formula	space group	case	theory	result
Fe2Se3	R-3	-	PBEsol+DMFT	largest screened d-shell local moment in the paramagnetic phase 1.016 μ_B; largest instantaneous d-shell magnetic moment 1.922 μ_B; m*/m_band 1.966
Pt3FeNi4	#25	-	PBEsol+DMFT	largest screened d-shell local moment in the paramagnetic phase 2.583 μ_B; largest instantaneous d-shell magnetic moment 2.827 μ_B
MnB2	P6/mmm	+1.2% uniaxial strain along [0001]	PBEsol+DMFT	largest screened d-shell local moment in the paramagnetic phase 1.581 μ_B; largest instantaneous d-shell magnetic moment 2.344 μ_B
MnNiSi	P63/mmc	-	PBEsol+DMFT	largest screened d-shell local moment in the paramagnetic phase 2.266 μ_B; largest instantaneous d-shell magnetic moment 2.794 μ_B
paramontroseite vanadium dioxide	-	uniaxial strain ∥ [001]: +2%, transverse dimensions constant	PBEsol+DMFT	largest screened d-shell local moment in the paramagnetic phase 0.717 μ_B; largest instantaneous d-shell magnetic moment 1.587 μ_B; m*/m_band 2.159
VSiSe	#129	-	PBEsol+DMFT	largest screened d-shell local moment in the paramagnetic phase 0.270 μ_B; largest instantaneous d-shell magnetic moment 1.854 μ_B; m*/m_band 1.296
gamma′-tetracobalt nitride	-	+1% strain applied along the [001] axis	PBEsol+DMFT	largest screened d-shell local moment in the paramagnetic phase 1.708 μ_B; largest instantaneous d-shell magnetic moment 1.909 μ_B
SrCuMn2F8	#65	-	PBEsol+DMFT	largest screened d-shell local moment in the paramagnetic phase 4.909 μ_B; largest instantaneous d-shell magnetic moment 4.918 μ_B